First-principles data

1. cubic Ni1 Ru2 [Fm-3m, No. 225]: DFT-PBEsol ρ 10.25 g cm⁻³, average nearest-neighbour interatomic distance 2.394 Å, cell parameter a 5.528 Å, mean bond length between the Ru site and its 4 nearest neighbours 2.394 Å
2. half-Heusler TiPtSn, (001) plane strained biaxially by -1.5%: DFT-PBEsol ρ 10.44 g cm⁻³, average nearest-neighbour interatomic distance 2.654 Å, min. Ti–1NN distance 2.654 Å, longest Ti bond length in the first coordination shell 2.654 Å, out-of-plane strain normal to (001) 1.711 %
3. hexagonal ordered Si0.5Sn0.5 [P-6m2, No. 187]: DFT-r2SCAN ρ 4.496 g cm⁻³, average nearest-neighbour interatomic distance 2.485 Å, cell parameter a 4.231 Å, lattice constant c 6.994 Å, mean bond length between the Sn site and its 4 nearest neighbours 2.660 Å
4. monoclinic Hf1 Se4 Ta1 [P2/m, No. 10]: PBE+D3(BJ) ρ 8.342 g cm⁻³, average nearest-neighbour interatomic distance 2.614 Å, cell parameter a 6.088 Å, lattice parameter b 3.563 Å, lattice constant c 6.196 Å, angle β between the conventional lattice vectors a and c 90.10 deg